LAK on r2SCAN geometries run on amorphous InGaO_x (In/Ga = 2/1), In atom (with a share of the trapped electrons; neighbours O at 2.11, 2.12, 2.24 and 2.39 Å; nearest metal Ga at 2.65 Å; 3.33 Å from the defect) at interstitial H (charge -1; as a hydroxyl; nearest metals In at 2.4 Å, Ga at 2.4 Å, In at 2.6 Å, In at 2.6 Å and In at 3.1 Å) (remark: such values missed their lab check, which had only other elements; a learned potential made the glass; metals trap two of the electrons, and in HSE06 such forms are almost never as stable as charge +1; includes a lasting rearrangement of the glass; the sign means little, as η is near 1) finished: ¹¹⁵In C_Q = -338 MHz, EFG asymmetry parameter η = 1
r2SCAN on HSE06 geometries run on alpha-Al2O3 (R-3c), Pd on Al's site, charge -2, spin 1/2, about C1 symmetry, nucleus: Pd with 6 O at 2.07 to 2.43 Å, part of the defect and with the most spin finished: integrated spin magnetization in the atom's Voronoi volume = 0.767 electrons
r²SCAN run on amorphous InGaO_x (In/Ga = 3/1), Ga atom (bonded to 4 O; 3.10 Å from the defect) at interstitial H (charge +1; as a hydroxyl; nearest metals Ga at 2.2 Å, In at 2.6 Å, In at 3.0 Å, Ga at 3.1 Å and In at 3.2 Å) (remark: such values missed their lab check; a learned potential made the glass; the sign means little, as η is near 1) finished: C_Q(⁷¹Ga) = 20.5 MHz, EFG asymmetry parameter η = 0.96
r2SCAN+rVV10 run on hydroxylated monoclinic HfO2(-111), with 2.3 terminal OH and 2.3 bridging OH per nm², band of the bend of OH bonded to Hf (one mode per cell) at the reacting site before the step O-H* + InMe3 → O-InMe2* + CH4, 1.3 nm² cell (remark: such values missed their lab check in r2SCAN+rVV10) finished: ν̃_harm = 689 cm-1
DD-PBE0 on HSE06 geometries run on zinc-blende SiGe (F-43m), Cr on Si's site, an ordered alloy, charge -1, spin 3/2, about C3v symmetry, nucleus: Cr with 4 Ge at 2.45 to 2.46 Å, part of the defect and with the most spin (remark: may be spin-contaminated) finished: integrated spin magnetization in the atom's Voronoi volume = 3.412 electrons
r²SCAN run on In-Ga-Zn oxide (amorphous, 1:1:2 metal atomic ratio), Zn atom (with a share of the trapped electrons; neighbours O at 1.95, 2.00 and 2.13 Å; nearest metal Zn at 2.49 Å; 1.78 Å from the defect) at an O vacancy (charge 0; the missing O was bonded to 1 In, 1 Ga and 2 Zn; nearest metals Zn at 1.8 Å, In at 1.9 Å, Zn at 1.9 Å, Ga at 2.5 Å and Zn at 3.4 Å) (remark: a learned potential made the glass) finished: increase in s-electron count within the atomic sphere relative to the same atom without the defect = 0.05
LAK on r2SCAN geometries run on amorphous GaZnO_x (Ga/Zn = 2/1), Ga atom (bonded to 4 O; 3.22 Å from the defect) at an O vacancy (charge 0; the missing O was bonded to 2 Ga and 1 Zn; nearest metals Ga at 1.7 Å, Zn at 1.7 Å, Ga at 2.4 Å, Ga at 3.2 Å and Ga at 3.5 Å) (remark: such values missed their lab check; a learned potential made the glass) finished: C_Q(⁷¹Ga) = 15.8 MHz
PBEsol on r2SCAN geometries run on an extra Co atom in amorphous Y2O3, charge 0, mean over cells (remark: not checked against measurements; a learned potential made the glass; an electronic state is unsure) finished: migration barrier over 10 Å from the lowest-energy site = 2.04 eV
r2SCAN+rVV10//rev-vdW-DF2 run on N* on Ru(0001) in the presence of 3.1 adsorbed Me-amd per nm², 1.59 nm² cell, Me-amd: N,N'-dimethylacetamidinate (remark: the same calculation in rev-vdW-DF2 missed its lab check on clean surfaces; the clean surface's cell may differ in width) finished: change in adsorption energy relative to the clean surface (positive = weaker binding) = 0.11 eV
optB86b-vdW on r2SCAN geometries run on Ru₂Al₃ (I4/mmm), Si-on-Ru substitution (remark: not checked against measurements; may not be converged with the cell's size) finished: dissolution energy of Si with elemental bulk Si and Ru as reference states = 2.03 eV
r²SCAN run on cubic zinc(II) sulfide, Ni-on-Zn substitution finished: nickel Bader net charge at a total defect charge of +1 = 0.89 e, nickel Bader net charge at a total defect charge of 0 = 0.86 e, nickel Bader net charge at a total defect charge of -1 = 0.56 e
ωB97M-V//ωB97X-D3(BJ) run on gaseous Cr(C6H6)(CO)2⁺, quartet, cation of: (benzene)dicarbonylchromium finished: electronic energy of the S = 5/2 state relative to the S = 3/2 state = 0.30 eV